DFT results

Formula  Space group  Case  Functional  Remark  Result
a free-standing (101) film of 5 cation layers cut from tetragonal (P42/nmc) Hf0.5Zr0.5O2  -  indexed on a 3.6 × 3.6 × 5.2 Å cell, Hf and Zr in alternate planes, with 2 × (O replaced by NH) on each face per 45 Å² cell  r2SCAN+rVV10  not checked against measurements; sensitive to the arrangement of H  interlayer spacing between cation layers 1 and 2 (numbered from the surface with the higher vacuum level) 2.905 angstrom; interlayer spacing between cation layers 2 and 3 (numbered from the surface with the higher vacuum level) 2.936 angstrom; interlayer spacing between cation layers 3 and 4 (numbered from the surface with the higher vacuum level) 2.937 angstrom; interlayer spacing between cation layers 4 and 5 (numbered from the surface with the higher vacuum level) 2.902 angstrom
a-SiO<sub>2</sub>  -  reaction Si-O + H2O → Si-OH + H-O of one molecule with one Si-O bond, at one 1.63 Å bond picked as typical, with the attacked Si bonded to 4 O, and the leaving O to 2 Si at an angle of 126° to the bond  transition-state theory on r2SCAN+rVV10  not checked against measurements; a learned potential made the glass; may be several orders of magnitude too high; no tunnelling or back reaction  log10(k/s⁻¹) at 25 °C, with the molecule already next to the bond -17.3; reaction rate per bond at 25 °C in equilibrium with a gas reservoir at 1 bar (log10 of the value in s⁻¹) -17.6
interstitial C near SiO<sub>2</sub> on the (0001) and (000-1) faces of 4H-SiC  -  0.9 Å into the amorphous SiO2 from interface 1, the Si face, (0001), of 4H-SiC against SiO2, bonded to 1 C + 1 O + 1 Si at charge +2, bonded to 1 C + 2 Si at charge -2  HSE06  one site in one model; the defect moves or rebonds away from this site; this method missed its lab check  E<sub>vert</sub>(-1 → -2) − E<sub>V</sub> in 4H-SiC 3.59 eV; relaxation energy after the vertical transition from charge -1 to -2 0.48 eV; E<sub>vert</sub>(-2 → -1) − E<sub>V</sub> in 4H-SiC 2.27 eV; relaxation energy after the vertical transition from charge -2 to -1 0.84 eV; configuration coordinate displacement ΔQ for the -1/-2 transition 2.0 amu^½ Å
beta-Ga2O3  C2/m  N on O's site next to N on O's site, charge +1, spin 1/2, on the O site with 3 Ga at a mean 1.87 Å and the O site with 3 Ga at a mean 1.87 Å, about C2h symmetry, nucleus: Ga with 6 O at 1.91 to 2.12 Å, 4.35 Å from the atom with the most spin, mean of 4 alike  PBEsol on HSE06 geometries  this charge is never the stable one; the isotropic part lacks core polarization  ⁶⁹Ga isotropic hyperfine coupling -3.46 MHz; Ga-69 dipolar hyperfine constant A<sub>dip</sub> (A∥ = A<sub>iso</sub> + 2A_dip) 0.17 MHz